Computed values

compound & symmetry & case & functional & remark & result & experiment \\
\hline
NiSi & Pmmn & (010) surface, 8.2 Å film & PBE & - & average distance from each atom to its closest neighbor 2.321 Å; slab thickness between the outermost nuclei 6.533 Å; shortest interatomic contact 2.284 Å & - \\
IrRhNiAl$_{3}$ & P4mm & (1 1 0)-oriented surface, film thickness 4.2 Å & PBE & - & work function φ 4.8 eV & - \\
Mg3ZnSe4 & R-3m & neutral Mg-on-Zn antisite, 32-atom cell, from the pure elements & PBE & doubtful: it includes the strain energy of another functional's geometry & energy of formation -1.7 eV & - \\
tetragonal LiInO$_{2}$ & - & (0 0 1)-oriented surface, film thickness 4.6 Å & HSE06@PBE & - & valence band maximum below the vacuum level 6.3 eV & - \\
ZnSn3O4 & I4mm & - & r2SCAN+D3(BJ) & - & volume per atom 17 Å³/atom & - \\
AlB2-type VB$_{2}$ & P6/mmm & (11$\bar{2}$0)-oriented surface, film thickness 6.0 Å & PBE & - & average distance from each atom to its closest neighbor 1.894 Å; slab thickness between the outermost nuclei 4.539 Å; shortest interatomic contact 1.689 Å & - \\
GaAlAs2 & P3m1 & neutral Al-on-As antisite (site 5 of 6), 36-atom cell & PBEsol & - & avg. 1NN radial relaxation around the defect (+ outward, − inward) 0.048 Å; largest displacement magnitude among host-lattice atoms 0.162 Å & - \\
In6Sn & C2/m & (100) surface, 11.2 Å film & r²SCAN & - & work function φ 4.0 eV & - \\
InAlPSb & Pmm2 & - & PBE & - & a 4.247 Å; b lattice parameter 4.323 Å; c 6.092 Å & - \\
LiBaBi & P$\bar{6}$m2 & (11$\bar{2}$0)-oriented surface, film thickness 12.1 Å & r²SCAN & - & CBM depth below vacuum 2.7 eV & - \\
WMoSe$_{3}$Te & Pmc2$_{1}$ & 2D form, 2L & optB88-vdW & doubtful & CBM depth below vacuum 4.5 eV & - \\
SiO$_{2}$ & - & (001)-oriented film, about 9 Å thick, with selenium in place of the outermost oxygen & MS2 & - & valence band maximum below the vacuum level 6.7 eV & - \\
LiBi4Sb4InTe14 & P2/m & - & PBE+D3(BJ) & - & volume per atom 31 Å³/atom & - \\
zinc-blende AlAs & F$\bar{4}$3m & (1 1 0)-oriented surface, film thickness 14.1 Å & WC & - & valence band maximum below the vacuum level 5.3 eV & AlAs (F-43m): ionisation energy = 6 eV \\
In2AlP2Sb & Imm2 & - & r²SCAN & doubtful: it includes the strain energy of another functional's geometry & ΔH$_{f}$ -0.3 eV atom⁻¹ & - \\
NiCuAl$_{2}$ & P4/mmm & (1 1 0)-oriented surface, film thickness 8.2 Å & WC & - & work function φ 4.8 eV & - \\
L12 Ag$_{3}$Au & - & neutral nitrogen interstitial (N$_{i}$), Au-rich environment, 32 atoms per supercell & PBE & doubtful & energy of formation 3.7 eV & - \\
Al$_{5}$GaN$_{6}$ & P31m & aluminum-site zinc (ZnAl) (site 2 of 2), 6.67% Zn substitution & LDA & - & a 5.377 Å; c 5.017 Å; ⟨d$_{NN}$⟩ (dopant site, 4-fold coordination) 1.976 Å; atomic volume change ΔΩ/Ω$_{0}$ 0.702 % & - \\
ThCu$_{2}$Si$_{2}$ & I4/mmm & thorium-site strontium (SrTh), site fraction 1/5 & MACE-MPA-0 (machine-learned potential) & - & energy of substitution 1.1 eV & - \\
MgZnO2 & P-4m2 & neutral O vacancy, 32-atom cell & LDA & - & avg. 1NN radial relaxation around the defect (+ outward, − inward) -0.109 Å; largest displacement magnitude among host-lattice atoms 0.252 Å & - \\
SrZrGaSb & Amm2 & (0 1 0)-oriented surface, film thickness 8.4 Å & PBE & - & surface formation energy 1.0 J m-2 & - \\
α-Ga$_{2}$O$_{3}$ & R$\bar{3}$c & (10$\bar{1}$1)-oriented surface, film thickness 6.3 Å & PBE+D3 & doubtful: it includes the strain energy of another functional's geometry & surface formation energy 0.9 J m-2 & - \\
Ag$_{5}$CuSn$_{2}$ & Pmm2 & neutral vacant silver site (VAg) (site 1 of 3), supercell size: 32 atoms & PBEsol & - & avg. 1NN radial relaxation around the defect (+ outward, − inward) -0.039 Å; largest displacement magnitude among host-lattice atoms 0.112 Å & - \\
antifluorite Na$_{2}$Te & - & neutral interstitial sodium (Na$_{i}$), Te-rich environment, 24 atoms per supercell & PBEsol & - & energy of formation 2.2 eV & - \\